Q: What does HSE06+D3(BJ) give for interstitially incorporated O close to where an amorphous HfO<sub>2</sub> film meets a single layer of MoS<sub>2</sub> (0.2 Å into the monolayer MoS2 from interface 2, bonded to 1 Hf + 1 S at charge 0, bonded to 1 H + 2 Hf at charge -2) (remark: one site in one model)?
A: The net spin moment, q = -1 is 1 μ_B, the O–S bond length, the shortest bond of the O atom, in charge state -1 is 1.490 angstrom, the IAO partial charge on O (charge state -1) is -0.84 e and the largest atomic Hirshfeld spin population, on Mo, charge state -1 is 0.44 μ_B.

Task: estimate the r²SCAN result for Y dissolved interstitially in a-Si:H with 10% H (total charge +1, sample mean over the set of cells) (remark: a learned potential made the glass).
Answer: net magnetic moment (spin) before the hop 0.0 μ_B, nearest-neighbor distance of Y in the initial state of migration 2.59 angstrom and glass strain energy at the initial minimum of the migration path 0.87 eV

Q: What does HSE06+D3(BJ) give for S substituting for O near the interface of amorphous SiO<sub>2</sub> on single-layer MoS<sub>2</sub> (at a depth of 7.0 Å in amorphous SiO<sub>2</sub> from interface 2, 2-fold coordinated by Si) (remark: one site in one model)?
A: The net spin moment, q = 0 is 0.00 μ_B, the S–Si bond length, the shortest bond of the S atom, in charge state 0 is 2.095 angstrom and the IAO partial charge on S (charge state 0) is -0.44 e.

Task: estimate the HSE result for an O vacancy with added H near the interface of orthorhombic Hf0.5Zr0.5O2(100) on amorphous SiO2 (0.3 Å into the orthorhombic Hf0.5Zr0.5O2 from interface 2) (remark: one site in one model; the passivant doesn't stay bonded at the defect; its depth differs with its charge).
Answer: net spin moment, q = +1 0.00 μ_B, H–O bond length, the shortest bond of the H atom, in charge state +1 0.963 angstrom and IAO partial charge on H (charge state +1) 0.40 e

Task: estimate the HSE result for substitutional Ga on an Hf site near the amorphous HfO<sub>2</sub>/amorphous InGa<sub>3</sub>Zn<sub>2</sub>O<sub>8</sub> interface (at a depth of 5.8 Å in amorphous HfO<sub>2</sub> from interface 2, 7-fold coordinated by O) (remark: one site in one model).
Answer: net spin moment, q = +1 0.00 μ_B, Ga–O bond length, the shortest bond of the Ga atom, in charge state +1 1.890 angstrom and IAO partial charge on Ga (charge state +1) 1.04 e

Q: What does HSE give for carbon on the oxygen site with added hydrogen near the interface of a-HfO<sub>2</sub> on a-InGaZn<sub>4</sub>O<sub>7</sub> (in the amorphous HfO<sub>2</sub>, 0.2 Å away from interface 1) (remark: one site in one model; the passivant doesn't stay bonded at the defect)?
A: The net spin moment, q = +2 is 1 μ_B and the largest atomic Hirshfeld spin population, on C, charge state +2 is 0.53 μ_B.

Q: What does HSE give for an Al vacancy near the interface of Si3N4 on the polar faces of Al0.25Ga0.75N (1.4 Å into the Al0.25Ga0.75N from interface 2, the N face, (000-1), of Al0.25Ga0.75N against Si3N4, at a site bonded to 4 N) (remark: one site in one model)?
A: The net spin moment, q = +1 is 0.00 μ_B and the shortest N–N internuclear distance across the vacancy with defect charge q = +1 is 1.24 angstrom.

Task: estimate the HSE result for O_i point defect near the interface of a-Al<sub>2</sub>O<sub>3</sub> on a-SiO<sub>2</sub> (distance to interface 1 = 2.0 Å, in a-Al<sub>2</sub>O<sub>3</sub>, local coordination 1 Al + 1 O at q = +1, 3 Al at q = -2) (remark: one site in one model; its depth differs with its charge).
Answer: net spin moment, q = -1 1 μ_B, O–Al bond length, the shortest bond of the O atom, in charge state -1 1.826 angstrom, IAO partial charge on O (charge state -1) -0.90 e and largest atomic Hirshfeld spin population, on O, charge state -1 0.68 μ_B

Q: What does HSE give for a vacancy of Mo beside O on Se's site in free-standing monolayer 2H-MoSe2 (remark: such sites, shapes and spins missed their lab check)?
A: The net spin polarization N_↑ − N_↓ in the +1 charge state is 1 μ_B, the nearest-neighbor O–Mo distance in charge state +1 is 1.92 angstrom, the Bader charge of O for the defect in charge state +1 is -1.01 e, the nearest-neighbor O–Mo distance in charge state 0 is 1.92 angstrom, the Bader charge of O for the defect in charge state 0 is -1.01 e and the nearest-neighbor O–Mo distance in charge state -1 is 1.92 angstrom.

Q: What does HSE give for defect complex of an oxygen vacancy and an added hydrogen atom near the a-HfO<sub>2</sub>/a-SiO<sub>2</sub> heterointerface (in the amorphous HfO<sub>2</sub>, 2.7 Å away from interface 1) (remark: one site in one model)?
A: The net spin moment, q = -1 is 0.00 μ_B, the H–Hf bond length, the shortest bond of the H atom, in charge state -1 is 2.047 angstrom and the IAO partial charge on H (charge state -1) is -0.34 e.

Q: What does HSE06+D3(BJ) give for interstitial H near the interface of amorphous Al2O3 on SnO(001) (0.0 Å into the SnO from interface 1, bonded to 1 O at charge +1, bonded to 1 Sn at charge -1) (remark: one site in one model; the H stays a proton, with its electrons on the stack's own atoms)?
A: The net spin moment, q = 0 is 1 μ_B, the H–O bond length, the shortest bond of the H atom, in charge state 0 is 0.975 angstrom, the IAO partial charge on H (charge state 0) is 0.39 e and the largest atomic Hirshfeld spin population, on Sn, charge state 0 is 0.26 μ_B.

Task: estimate the HSE result for a V_O–F complex near the SiO<sub>2</sub>/polar GaN interface (interface 1, GaN (0001) (Ga face)/amorphous SiO<sub>2</sub>, d = 1.2 Å into the SiO<sub>2</sub>) (remark: one site in one model).
Answer: net spin moment, q = +1 0.00 μ_B, F–Si bond length, the shortest bond of the F atom, in charge state +1 1.680 angstrom and IAO partial charge on F (charge state +1) -0.48 e

Q: What does HSE give for an O vacancy near the interface of Al2O3 on As-terminated In0.5Ga0.5As(001) (2.1 Å into the amorphous Al2O3 from interface 2, the lower As-terminated (001) face of In0.5Ga0.5As against Al2O3, at a site bonded to 3 Al) (remark: one site in one model)?
A: The net spin moment, q = 0 is 0.00 μ_B and the shortest Al–Al internuclear distance across the vacancy with defect charge q = 0 is 2.65 angstrom.

Q: What does HSE give for a Ge dangling bond (backed by two O and one Ge) with added NH2 near the interface of GeO2 on Ge(001) (model 2) (in the amorphous GeO<sub>2</sub>, 1.2 Å away from interface 1) (remark: one site in one model; its depth differs with its charge)?
A: The net spin moment, q = 0 is 0.00 μ_B.

Task: estimate the HSE result for an O vacancy with added 2 H near the interface of SiO2 on relaxed Si0.5Ge0.5(001) (in the amorphous SiO<sub>2</sub>, 0.0 Å away from interface 1) (remark: one site in one model; the passivant doesn't stay bonded at the defect).
Answer: net spin moment, q = +1 1 μ_B and largest atomic Hirshfeld spin population, on Si, charge state +1 0.53 μ_B

Q: What does HSE give for an O vacancy with added 2 H near the interface of amorphous ZrO2 on amorphous SiO2 (1.2 Å into the amorphous ZrO2 from interface 1) (remark: one site in one model; the passivant doesn't stay bonded at the defect; the defect moves or rebonds away from this site)?
A: The net spin moment, q = +4 is 0.00 μ_B.

Task: estimate the HSE06-D3(BJ) on r2SCAN+rVV10 geometries result for a single F atom on suspended graphene containing a double vacancy (landing-site geometry) (remark: the spin state depends on the k-mesh).
Answer: net spin moment 1 μ_B

Task: estimate the HSE result for an N vacancy with added H and F near the interface of Al2O3 on GaN(0001) (1.5 Å from the Al<sub>2</sub>O<sub>3</sub>/Ga-face GaN(0001) interface (interface 1), on the GaN side) (remark: one site in one model).
Answer: net spin moment, q = 0 1 μ_B and largest atomic Hirshfeld spin population, on Ga, charge state 0 0.34 μ_B

Task: estimate the HSE result for a Si vacancy near the interface of Al2O3 on 4H-SiC(0001) (1.4 Å into the 4H-SiC from interface 2, the C face, (000-1), of 4H-SiC against Al2O3, at a site bonded to 4 C) (remark: one site in one model; the defect moves or rebonds away from this site).
Answer: net spin moment, q = 0 0.00 μ_B and shortest C–C internuclear distance across the vacancy with defect charge q = 0 1.57 angstrom

Q: What does HSE give for an O vacancy with added 2 H near the interface of SiO2 on Si(001) (model 3) (5.6 Å into the amorphous SiO2 from interface 1) (remark: one site in one model; the passivant doesn't stay bonded at the defect; its rebonding leaves an atom further out short of a bond; the defect moves or rebonds away from this site)?
A: The net spin moment, q = +3 is 1 μ_B and the largest atomic Hirshfeld spin population, on Si, charge state +3 is 0.50 μ_B.

Task: estimate the HSE result for nitrogen vacancy (V_N) in the vicinity of the Si<sub>2</sub>N<sub>2</sub>O/Si(001) interface (0.2 Å into the Si from interface 1, Si coordination 3) (remark: one site in one model).
Answer: net spin moment, q = 0 1 μ_B, shortest Si–Si internuclear distance across the vacancy with defect charge q = 0 2.55 angstrom and largest atomic Hirshfeld spin population, on Si, charge state 0 0.44 μ_B

Q: What does HSE give for Si on Ga's site near the interface of Si3N4 on the polar faces of GaN (1.5 Å into the GaN from interface 2, the N face, (000-1), of GaN against Si3N4, at a site bonded to 4 N) (remark: one site in one model)?
A: The net spin moment, q = -1 is 0.00 μ_B, the Si–N bond length, the shortest bond of the Si atom, in charge state -1 is 1.717 angstrom and the IAO partial charge on Si (charge state -1) is 1.12 e.

Q: What does r2SCAN+rVV10 give for one Si atom on free-standing monolayer 1H-WSe2 with two Se vacancies, one in each face and as close as they can be (at the transition state for passing through) (remark: bonds of the sheet break open)?
A: The net spin moment is 0.00 μ_B.

Q: What does HSE give for H_i point defect near the interface of a-HfO<sub>2</sub> on a-In<sub>2</sub>O<sub>3</sub> (distance to interface 1 = 3.4 Å, in a-HfO<sub>2</sub>, CN(O) = 1 at q = +1, CN(Hf) = 2 at q = -1) (remark: one site in one model)?
A: The net spin moment, q = 0 is 1 μ_B, the H–Hf bond length, the shortest bond of the H atom, in charge state 0 is 2.231 angstrom, the IAO partial charge on H (charge state 0) is 0.03 e and the largest atomic Hirshfeld spin population, on H, charge state 0 is 0.51 μ_B.

Task: estimate the HSE result for a Ga vacancy near the interface of SiO2 on the polar faces of Al0.25Ga0.75N (3.9 Å into the Al0.25Ga0.75N from interface 2, the N face, (000-1), of Al0.25Ga0.75N against SiO2, at a site bonded to 4 N) (remark: one site in one model).
Answer: net spin moment, q = -1 2 μ_B, shortest N–N internuclear distance across the vacancy with defect charge q = -1 3.30 angstrom and largest atomic Hirshfeld spin population, on N, charge state -1 0.76 μ_B

Q: What does HSE give for a Si dangling bond (backed by three Si) with added S near the interface of SiO2 on Si0.75Ge0.25(001) strained to Si (d<sub>int</sub> = 0.8 Å (in Si<sub>0.75</sub>Ge<sub>0.25</sub>, from interface #2)) (remark: one site in one model; the passivant also bonds to other atoms; the defect moves or rebonds away from this site)?
A: The net spin moment, q = +1 is 0.00 μ_B, the S–Si bond length, the shortest bond of the S atom, in charge state +1 is 2.145 angstrom and the IAO partial charge on S (charge state +1) is -0.38 e.

Task: estimate the HSE result for O on C's site near the interface of SiO2 on the polar faces of 4H-SiC (0.5 Å into the 4H-SiC from interface 1, the Si face, (0001), of 4H-SiC against SiO2, at a site bonded to 4 Si) (remark: one site in one model).
Answer: net spin moment, q = 0 0.00 μ_B, O–Si bond length, the shortest bond of the O atom, in charge state 0 1.651 angstrom and IAO partial charge on O (charge state 0) -0.88 e

Task: estimate the HSE result for the nitrogen vacancy with added fluorine near the interface between Si<sub>3</sub>N<sub>4</sub> and (001) silicon (in the amorphous Si<sub>3</sub>N<sub>4</sub>, 3.7 Å away from interface 1) (remark: one site in one model).
Answer: net spin moment, q = 0 0.00 μ_B, F–Si bond length, the shortest bond of the F atom, in charge state 0 1.603 angstrom and IAO partial charge on F (charge state 0) -0.52 e

Q: What does HSE give for an O vacancy with 2 N in place of 2 O beside it near the interface of orthorhombic Hf0.5Zr0.5O2(100) on amorphous Al2O3 (0.0 Å into the amorphous Al2O3 from interface 1) (remark: one site in one model)?
A: The net spin moment, q = -1 is 1 μ_B and the largest atomic Hirshfeld spin population, on Zr, charge state -1 is 0.33 μ_B.

Task: estimate the HSE result for V_O–2Cl complex near the interface of a-SiO<sub>2</sub> on a-InGaZnO<sub>4</sub> (in the amorphous InGaZnO<sub>4</sub>, 1.3 Å away from interface 1) (remark: one site in one model; its depth differs with its charge).
Answer: net spin moment, q = 0 0.00 μ_B

Q: What does HSE give for an As vacancy near the interface of Al2O3 on As-terminated GaAs(001) (3.6 Å into the GaAs from interface 1, the upper As-terminated (001) face of GaAs against Al2O3, at a site bonded to 4 Ga) (remark: one site in one model)?
A: The net spin moment, q = -1 is 0.00 μ_B and the shortest Ga–Ga internuclear distance across the vacancy with defect charge q = -1 is 2.49 angstrom.

Q: What does HSE give for interstitial H near the interface of HfO2 on Ge(001) (0.5 Å into the Ge from interface 2, the lower (001) face of Ge against HfO2, bonded to 1 O at charge +1, bonded to 1 O at charge -1) (remark: one site in one model)?
A: The net spin moment, q = 0 is 1 μ_B, the H–Ge bond length, the shortest bond of the H atom, in charge state 0 is 1.639 angstrom, the IAO partial charge on H (charge state 0) is -0.05 e and the largest atomic Hirshfeld spin population, on Ge, charge state 0 is 0.24 μ_B.